* L10 PtMn: SCAN density of states within about 0.4 eV of the Fermi level 0.343 states/eV per atom, largest spin moment on one atom 4.021 μB [experimental value: ordered moment 4.3 μB (for Mn, atomically ordered)]
* ScInN₂ [#166], +1.6% (0001) biaxial strain: r²SCAN lattice constant a 3.317 Å, lattice constant c 15.56 Å, density 6.309 g/cm³, mean distance to the nearest neighbour 2.297 Å, shortest distance from Sc to its first shell of neighbours 2.280 Å, longest distance from Sc to its first shell of neighbours 2.280 Å
* ScIn2AuO6 [P-1]: HSE06 volume 12 Å³ per atom
* Ta₂Zr₃ [#69], fixed Ta₂Nb₃ cell: HSE06 lowest optical phonon at the zone centre (negative if imaginary) -38.25 cm⁻¹
* InAlP₂ [#115], 1.5 GPa: MS0 volume 23 Å³ per atom
* HfZr₂WN₄ [#10]: HSE06 volume 11 Å³ per atom
* manganese gallium oxide (MnGa₂O₄) [#82]: mBJ largest spin moment on one atom 4.504 μB [experimental value: MnGa2O4 (spinel, Fd-3m): ordered moment 3.6 μB (for Mn, Mn2+ on tetrahedral A sites, neutron diffraction)]
* NiPt₃Cu₈ [#164]: HSE06 theoretical band gap 0.0 eV
* Hf₃CN₂ [#71]: vdW-DF3-opt2 density of states within about 0.2 eV of the Fermi level 0.260 states/eV per atom
* Rh₅Zn [#123]: PBEsol bulk modulus 255 GPa
* InAlPSb [#25], 3 GPa: PBEsol volume 26 Å³ per atom
* Ga₂BAlN₃Sb [#6]: r²SCAN density of states within about 0.2 eV of the Fermi level 0.069 states/eV per atom
* Cs3KLi4O4 [P1]: SevenNet-l3i5 (machine-learned potential) bulk modulus 15 GPa
* MgCd₅Se₂Te₄ [#156]: r²SCAN theoretical band gap 0.9 eV
* CsAcSe₂ [#194], +0.8% (11-20) biaxial strain: WC theoretical smallest direct gap 2.507 eV
* TaNiGe [#186]: r²SCAN density of states within about 0.2 eV of the Fermi level 0.431 states/eV per atom, Drude plasma energy (mean over directions) 2.933 eV, Drude plasma energy (in the basal plane) 1.455 eV, Drude plasma energy (along c) 4.645 eV, resistivity times mean free path, ρλ (mean over directions) 22.34 10⁻¹⁶ Ω m², resistivity times mean free path, ρλ (in the basal plane) 82.53 10⁻¹⁶ Ω m²